Simulation summary

We ran PBEsol+U on WMoO4 (space group Cmmm) and found that its strongest infrared line wavenumber is 549 1/cm, its infrared intensity I_IR of the strongest IR-active phonon is 2609 km/mol, its total integrated IR intensity is 7416 km/mol and its highest polar LO phonon frequency is 725 1/cm.

We ran r²SCAN+rVV10 and r²SCAN on SrInAlS4 (space group Cmcm) and found that its strongest infrared line wavenumber is 418 1/cm, its infrared intensity I_IR of the strongest IR-active phonon is 634 km/mol, its total integrated IR intensity is 2694 km/mol and its highest polar LO phonon frequency is 496 1/cm.

We ran r²SCAN+U and HSE06 on BiFeF6 (space group R-3) and found that its strongest infrared line wavenumber is 393 1/cm, its infrared intensity I_IR of the strongest IR-active phonon is 1465 km/mol, its total integrated IR intensity is 3877 km/mol and its highest polar LO phonon frequency is 588 1/cm.

When MgHfN2 (space group I41/amd) is calculated with DFT-r2SCAN, the strongest infrared line wavenumber is 379 1/cm, the infrared intensity I_IR of the strongest IR-active phonon is 2782 km/mol, the total integrated IR intensity is 7476 km/mol and the highest polar LO phonon frequency is 723 1/cm.

We ran DFT-r2SCAN on Co4SnS8 (space group F-43m) and found that its strongest infrared line wavenumber is 299 1/cm, its infrared intensity I_IR of the strongest IR-active phonon is 436 km/mol, its total integrated IR intensity is 830 km/mol and its highest polar LO phonon frequency is 387 1/cm.

We ran DFT-r2SCAN on NaCaIrH6 (space group F-43m) and found that its strongest infrared line wavenumber is 1757 1/cm, its infrared intensity I_IR of the strongest IR-active phonon is 4622 km/mol, its total integrated IR intensity is 5403 km/mol and its highest polar LO phonon frequency is 1822 1/cm.

When K2InP2S7 (space group C2/m) is calculated with r²SCAN+rVV10 and r²SCAN, the strongest infrared line wavenumber is 534 1/cm, the infrared intensity I_IR of the strongest IR-active phonon is 1057 km/mol, the total integrated IR intensity is 3424 km/mol and the highest polar LO phonon frequency is 636 1/cm.

When Fe-langasite Sr3Fe3TaSi2O14 is calculated with r²SCAN+U and HSE06, the strongest infrared line wavenumber is 546 1/cm, the infrared intensity I_IR of the strongest IR-active phonon is 2989 km/mol, the total integrated IR intensity is 19297 km/mol and the highest polar LO phonon frequency is 1016 1/cm.

We ran r²SCAN and HSE06 on Li6CuB4O10 (space group P-1) and found that its strongest infrared line wavenumber is 1369 1/cm, its infrared intensity I_IR of the strongest IR-active phonon is 3527 km/mol, its total integrated IR intensity is 13683 km/mol and its highest polar LO phonon frequency is 1559 1/cm.

We ran r²SCAN+rVV10 and r²SCAN on cesium monoantimonide (CsSb) (space group P212121) and found that its strongest infrared line wavenumber is 80 1/cm, its infrared intensity I_IR of the strongest IR-active phonon is 14.5 km/mol, its total integrated IR intensity is 74.0 km/mol and its highest polar LO phonon frequency is 154 1/cm.

When Y2BeO4 (space group Pnma) is calculated with DFT-r2SCAN, the strongest infrared line wavenumber is 317 1/cm, the infrared intensity I_IR of the strongest IR-active phonon is 999 km/mol, the total integrated IR intensity is 5763 km/mol and the highest polar LO phonon frequency is 1091 1/cm.

When SrAg2NiF6 (space group P21/c) is calculated with r²SCAN+U and HSE06, the strongest infrared line wavenumber is 382 1/cm, the infrared intensity I_IR of the strongest IR-active phonon is 262 km/mol, the total integrated IR intensity is 1970 km/mol and the highest polar LO phonon frequency is 467 1/cm.

When CaZnGeO4 (space group Cmcm) is calculated with DFT-r2SCAN, the strongest infrared line wavenumber is 713 1/cm, the infrared intensity I_IR of the strongest IR-active phonon is 697 km/mol, the total integrated IR intensity is 3912 km/mol and the highest polar LO phonon frequency is 808 1/cm.

When GaAlTe2 (space group P-6m2) is calculated with r²SCAN+rVV10 and r²SCAN, the strongest infrared line wavenumber is 262 1/cm, the infrared intensity I_IR of the strongest IR-active phonon is 338 km/mol, the total integrated IR intensity is 571 km/mol and the highest polar LO phonon frequency is 285 1/cm.

When Er2Cu(SO4)2(TeO3)2 (space group P-1) is calculated with r²SCAN and HSE06, the strongest infrared line wavenumber is 1187 1/cm, the infrared intensity I_IR of the strongest IR-active phonon is 2358 km/mol, the total integrated IR intensity is 14463 km/mol and the highest polar LO phonon frequency is 1252 1/cm.

We ran DFT-r2SCAN on LaSnF7 (space group P21/c) and found that its strongest infrared line wavenumber is 548 1/cm, its infrared intensity I_IR of the strongest IR-active phonon is 453 km/mol, its total integrated IR intensity is 2607 km/mol and its highest polar LO phonon frequency is 632 1/cm.

When CsGdSiS4 (space group P212121) is calculated with r²SCAN+rVV10 and HSE06, the strongest infrared line wavenumber is 500 1/cm, the infrared intensity I_IR of the strongest IR-active phonon is 405 km/mol, the total integrated IR intensity is 2183 km/mol and the highest polar LO phonon frequency is 587 1/cm.

We ran DFT-r2SCAN on lutetium tantalate (LuTaO4) (space group I41/a) and found that its strongest infrared line wavenumber is 637 1/cm, its infrared intensity I_IR of the strongest IR-active phonon is 2486 km/mol, its total integrated IR intensity is 5499 km/mol and its highest polar LO phonon frequency is 807 1/cm.

When samarium orthoantimonate (SmSbO4) (space group P21/c) is calculated with DFT-r2SCAN, the strongest infrared line wavenumber is 353 1/cm, the infrared intensity I_IR of the strongest IR-active phonon is 718 km/mol, the total integrated IR intensity is 4871 km/mol and the highest polar LO phonon frequency is 784 1/cm.

When olivine-type lithium zinc iodide is calculated with r²SCAN+rVV10 and r²SCAN, the strongest infrared line wavenumber is 176 1/cm, the infrared intensity I_IR of the strongest IR-active phonon is 347 km/mol, the total integrated IR intensity is 1756 km/mol and the highest polar LO phonon frequency is 281 1/cm.

We ran r²SCAN+rVV10 and r²SCAN on Au2SnS3 (space group Cmc21) and found that its strongest infrared line wavenumber is 349 1/cm, its infrared intensity I_IR of the strongest IR-active phonon is 303 km/mol, its total integrated IR intensity is 870 km/mol and its highest polar LO phonon frequency is 389 1/cm.

When SrBiO(AsO4) (space group P-1) is calculated with DFT-r2SCAN, the strongest infrared line wavenumber is 729 1/cm, the infrared intensity I_IR of the strongest IR-active phonon is 1147 km/mol, the total integrated IR intensity is 5392 km/mol and the highest polar LO phonon frequency is 875 1/cm.

We ran r²SCAN+U+rVV10 and HSE06 on K2WCl6 (space group C2/m) and found that its strongest infrared line wavenumber is 315 1/cm, its infrared intensity I_IR of the strongest IR-active phonon is 246 km/mol, its total integrated IR intensity is 1108 km/mol and its highest polar LO phonon frequency is 344 1/cm.

When NaSr4B3N6 (space group Im-3m) is calculated with DFT-r2SCAN, the strongest infrared line wavenumber is 1714 1/cm, the infrared intensity I_IR of the strongest IR-active phonon is 5200 km/mol, the total integrated IR intensity is 9725 km/mol and the highest polar LO phonon frequency is 1746 1/cm.

We ran DFT-r2SCAN on La2Zr2O7 (space group C2/m) and found that its strongest infrared line wavenumber is 500 1/cm, its infrared intensity I_IR of the strongest IR-active phonon is 2548 km/mol, its total integrated IR intensity is 12121 km/mol and its highest polar LO phonon frequency is 832 1/cm.

We ran DFT-r2SCAN on Ba2Lu2O5 (space group Ima2) and found that its strongest infrared line wavenumber is 268 1/cm, its infrared intensity I_IR of the strongest IR-active phonon is 1195 km/mol, its total integrated IR intensity is 6406 km/mol and its highest polar LO phonon frequency is 657 1/cm.

When monoclinic GaTe (space group C2/m) is calculated with r²SCAN+rVV10 and r²SCAN, the strongest infrared line wavenumber is 176 1/cm, the infrared intensity I_IR of the strongest IR-active phonon is 92.6 km/mol, the total integrated IR intensity is 216 km/mol and the highest polar LO phonon frequency is 277 1/cm.

When In7GeIrO8 (space group F-43m) is calculated with DFT-r2SCAN, the strongest infrared line wavenumber is 364 1/cm, the infrared intensity I_IR of the strongest IR-active phonon is 7317 km/mol, the total integrated IR intensity is 12919 km/mol and the highest polar LO phonon frequency is 667 1/cm.

When BaAg2S2 (space group P-3m1) is calculated with DFT-r2SCAN, the strongest infrared line wavenumber is 157 1/cm, the infrared intensity I_IR of the strongest IR-active phonon is 897 km/mol, the total integrated IR intensity is 1396 km/mol and the highest polar LO phonon frequency is 243 1/cm.

We ran r²SCAN+U and HSE06 on vanadyl selenite (VO(SeO3)) (space group P21/c) and found that its strongest infrared line wavenumber is 893 1/cm, its infrared intensity I_IR of the strongest IR-active phonon is 980 km/mol, its total integrated IR intensity is 5151 km/mol and its highest polar LO phonon frequency is 996 1/cm.

When α-GaPO4 (space group P3121) is calculated with DFT-r2SCAN, the strongest infrared line wavenumber is 1043 1/cm, the infrared intensity I_IR of the strongest IR-active phonon is 1210 km/mol, the total integrated IR intensity is 4214 km/mol and the highest polar LO phonon frequency is 1193 1/cm.

When TbNi(SO4)(OH)3 (space group P212121) is calculated with r²SCAN+U and HSE06, the strongest infrared line wavenumber is 1145 1/cm, the infrared intensity I_IR of the strongest IR-active phonon is 923 km/mol, the total integrated IR intensity is 6922 km/mol and the highest polar LO phonon frequency is 3800 1/cm.